According to r2SCAN+U, SrCu3Pd4O12 in Im-3 has an interband onset of 0.49 eV, a sunlight absorbed by an opaque piece of 59 %, a daylight through a 10 nm film of 33 % and a mean interband ε2 from 800 to 2500 nm of 8.5.
At the r2SCAN+rVV10 level, BaZnAs in C2/m shows an interband onset of 0.50 eV, a sunlight absorbed by an opaque piece of 64 %, a daylight through a 10 nm film of 39 %, a width of hyperbolic range of 0.00 eV and a mean interband ε2 from 800 to 2500 nm of 4.1.
At the r2SCAN level, BaZnAsO in P-3m1 shows an interband onset of 1.50 eV, a sunlight absorbed by an opaque piece of 74 %, a daylight through a 10 nm film of 66 %, a width of hyperbolic range of 0.00 eV and a mean interband ε2 from 800 to 2500 nm of 0.31.
According to r2SCAN, ReN2 in P21/c has an interband onset of 0.65 eV, a sunlight absorbed by an opaque piece of 55 %, a daylight through a 10 nm film of 21 %, a width of hyperbolic range of 0.00 eV and a mean interband ε2 from 800 to 2500 nm of 4.3.